Calculated properties

With r2SCAN meta-GGA, we obtain for an O atom (neighbours Ga at 1.82 Å (which has 3 O), Zn at 1.98 Å (4 O), In at 2.14 Å (5 O); 2.84 Å from the defect) at an O vacancy (charge +1; the missing O was bonded to 1 In and 2 Ga; nearest metals Ga at 1.7 Å, In at 2.2 Å, Ga at 2.5 Å, Zn at 3.0 Å and Ga at 3.5 Å) in InGaZnO$_{4}$ (amorphous, low density, 5.53 g/cm³) (remark: not checked against measurements; a learned potential made the glass; it may ionize in a larger cell; this form is never the stable one in HSE06) an A$_{iso}$(¹⁷O) of -32.5 MHz, an oxygen-17 principal hyperfine parameter A of smallest magnitude of -19.9 MHz, a principal value of A(¹⁷O) with the second-largest magnitude of -20.2 MHz and a ¹⁷O HFC tensor principal value of greatest magnitude of -57.4 MHz.